Computed values

optB88-vdW//r2SCAN+rVV10 run on bare Ru(0001) surface, reaction acetone → C3H5O* + H* (by C-H scission), lateral cell area: 1.01 nm² (remark: not checked against measurements) finished: reaction energy from the separated reactants to the adsorbed products, with the surface annealed = -1.48 eV
optB88-vdW//rev-vdW-DF2 run on reaction Mo(acac)* + O* → Mo* + CH3C(O)2CHC(CH3)O* on Mo(110), acac: acetylacetonate (remark: this method puts whole depositions too far uphill) finished: energy of reaction with all species adsorbed separately = 1.17 eV